crystal, system, theory, remark, widest Cl–Sn–O angle [deg]
gaseous SnCl3(OCH2CF3)⁻, "doublet, anion of: trichloro(2,2,2-trifluoroethoxo)tin", ωB97X-D3(BJ), -, 98
gaseous SnCl3(OCH2CF3), "name: trichloro(2,2,2-trifluoroethoxo)tin", ωB97X-D3(BJ), -, 113
gaseous SnCl3(OH), name: trichloro(hydroxo)tin, ωB97X-D3(BJ), -, 110
gaseous SnCl3(OtBu)⁺, "doublet, cation of: (tert-butoxo)trichlorotin", ωB97X-D3(BJ), the ion is at best metastable, 105